DFT results

PET-OMat-S (machine-learned potential) predicts that La1 Li1 O7 V2 (space group I-4m2, tetragonal) (+1% uniaxial strain along [110]) has an E_strained − E_unstrained of 0.725 meV per atom and an axial stress under uniaxial loading (tensile positive) of 1.822 GPa.
PET-OMat-S (machine-learned potential) predicts that alpha-LiMgP (+1% uniaxial strain along [110]) has an E_strained − E_unstrained of 0.556 meV per atom and an axial stress under uniaxial loading (tensile positive) of 0.984 GPa.
PET-MAD-S 1.6 (machine-learned potential) gives RbC8 (space group P6/mmm) (+1% biaxial strain in the (0001) plane) an E_strained − E_unstrained of 4.416 meV per atom and a mean in-plane normal stress in the tension-positive convention of 5.163 GPa.
WC gives LaLuO3 (lanthanum lutetium oxide) (space group P3m1, trigonal) (+2% biaxial strain in the (0001) plane) an E_strained − E_unstrained of 8.959 meV per atom and a mean in-plane normal stress in the tension-positive convention of 5.020 GPa.
rVV10 predicts that As2 Ge2 Te5 (space group P-3m1, trigonal) (+2.4% biaxial strain in the (0001) plane, other dimensions held) has an E_strained − E_unstrained of 10.76 meV per atom and a mean in-plane normal stress in the tension-positive convention of 2.339 GPa.
PET-OMAD-S (machine-learned potential) gives Ge3 Si1 (space group R3m, rhombohedral) (-3% biaxial strain in the (10-10) plane) an E_strained − E_unstrained of 18.56 meV per atom and a mean in-plane normal stress in the tension-positive convention of -4.612 GPa.
PET-OMat-S (machine-learned potential) gives Al2 Cu1 Ni1 (space group P2/m, monoclinic) (+1% biaxial strain in the (001) plane, other dimensions held) an E_strained − E_unstrained of 2.544 meV per atom and a mean in-plane normal stress in the tension-positive convention of 3.018 GPa.
MEAM (force field) gives B1 niobium carbide (-1.6% biaxial strain in the (001) plane) an E_strained − E_unstrained of 11.76 meV per atom and a mean in-plane normal stress in the tension-positive convention of -10.27 GPa.